First-principles data

clean Ru(0001), C atom (bonded to 3 H and N) of intact adsorbed MeNH2, θ = 0.99 nm⁻²
functional: r2SCAN on r2SCAN+rVV10 geometries
atoms-in-molecules (AIM) charge on C in the ground state: 0.31 e
Bader atomic charge q(C) in the core-hole final state, hole charge counted: -0.82 e
Bader electron gain ΔN of the adsorbate in response to core ionization (overestimates the transferred charge): 0.41

clean a-InGaZnO4 slab, C atom (bonded to 3 H and Zn) of intact adsorbed ZnMe2, θ = 0.86 nm⁻²
functional: r2SCAN on r2SCAN+rVV10 geometries
remark: one small patch, and a learned potential made the glass; at best metastable, as a reacted form is lower
atoms-in-molecules (AIM) charge on C in the ground state: -0.38 e
Bader atomic charge q(C) in the core-hole final state, hole charge counted: -1.19 e
Bader electron gain ΔN of the adsorbate in response to core ionization (overestimates the transferred charge): 0.14

alpha-Al2O3 in R-3c, C on Al's site next to Ge on Al's site, charge +2, atom: C with 3 O at 1.30 Å, part of the defect
functional: DFT (r2SCAN)
QTAIM atomic charge of C in the ground state: 2.34 e

non-crystalline SiO2 carrying 4.1 OH per nm² of surface, C atom (in a molecule with no bond to the surface; bonded to 2 H, N and C) of intact adsorbed (3-aminopropyl)triethoxysilane, θ = 0.69 nm⁻²
functional: r2SCAN on r2SCAN+rVV10 geometries
remark: one small patch, and a learned potential made the glass; the surface is metastable, as it has a lower form
atoms-in-molecules (AIM) charge on C in the ground state: 0.34 e
Bader atomic charge q(C) in the core-hole final state, hole charge counted: -0.76 e
Bader electron gain ΔN of the adsorbate in response to core ionization (overestimates the transferred charge): 0.07

hydroxylated m-HfO2(-111) slab with 2.3 singly coordinated and 2.3 bridge-bonded OH groups per nm² of surface, C atom (in C9H24HfN3; bonded to 3 H and C; one of 3 alike) of the adsorbed product of the step O-H* + Hf(NEtMe)4 → O-Hf(NEtMe)3* + HNEtMe, θ = 0.76 nm⁻²
functional: r2SCAN on r2SCAN+rVV10 geometries
remark: the product may have lower forms
atoms-in-molecules (AIM) charge on C in the ground state: -0.01 e
Bader atomic charge q(C) in the core-hole final state, hole charge counted: -1.07 e
Bader electron gain ΔN of the adsorbate in response to core ionization (overestimates the transferred charge): 0.12
range (max − min) of C 1s shifts over like atoms in the initial-state approximation: 0.13 eV

gaseous toluene, C atom (bonded to 3 H and C), isolated molecule
functional: r2SCAN on r2SCAN+rVV10 geometries
atoms-in-molecules (AIM) charge on C in the ground state: 0.05 e
Bader atomic charge q(C) in the core-hole final state, hole charge counted: -1.12 e

Si(100)-(2×1), with one Cl on each dimer atom, C atom (in CH3; bonded to 3 H, and to Si of the surface) of reacted AlMe3 (split into C2H6AlCl (with Cl from the slab, with no bond to the surface) and CH3 (on Si)), coverage 0.85 per nm²
functional: r2SCAN on r2SCAN+rVV10 geometries
remark: other products may be lower
atoms-in-molecules (AIM) charge on C in the ground state: -0.79 e
Bader atomic charge q(C) in the core-hole final state, hole charge counted: -1.47 e
Bader electron gain ΔN of the adsorbate in response to core ionization (overestimates the transferred charge): 0.31

bare Ir(111), C atom (bonded to 2 H, O and C; one of 4 alike) of intact adsorbed Si(OEt)4, coverage 0.98 per nm²
functional: r2SCAN on r2SCAN+rVV10 geometries
atoms-in-molecules (AIM) charge on C in the ground state: 0.44 e
Bader atomic charge q(C) in the core-hole final state, hole charge counted: -0.60 e
Bader electron gain ΔN of the adsorbate in response to core ionization (overestimates the transferred charge): 0.40
range (max − min) of C 1s shifts over like atoms in the initial-state approximation: 0.28 eV